Calculated properties

Q: What does r2SCAN give for half-Heusler ZrNiGe (F-43m) (+3% biaxial strain in the (001) plane)?
A: The density ρ is 7.068 g/cm³, the avg. NN distance rNN is 2.572 Å, the shortest Ni–X distance (X in the first shell) is 2.572 Å, the distance from nickel to the furthest atom in its first coordination sphere is 2.572 Å and the ε⊥ (normal to the (001) plane) is -1.831 %.

Q: What does r2SCAN give for dinickel phosphide (Ni2P) (Fm-3m)?
A: The density ρ is 7.001 g/cm³, the avg. NN distance rNN is 2.252 Å, the length of lattice vector a is 5.202 Å and the Ni-site bond length averaged over the 4 nearest neighbours is 2.252 Å.
In the lab, Ni2P (hexagonal, P-62m) shows a density of 7.33 g/cm³ (theoretical density).

Task: estimate the r2SCAN result for InGa5PBi5 (Pmm2).
Answer: density ρ 6.912 g/cm³, avg. NN distance rNN 2.688 Å, length of lattice vector a 4.417 Å, unit-cell parameter b 4.424 Å, c 18.92 Å and Bi-site bond length averaged over the 4 nearest neighbours 2.759 Å

Task: estimate the r2SCAN result for Rb2CP2 (C2/m).
Answer: density ρ 2.470 g/cm³, avg. NN distance rNN 2.251 Å, length of lattice vector a 7.132 Å, unit-cell parameter b 7.016 Å, c 6.882 Å and lattice parameter β (conventional cell) 107.0 degrees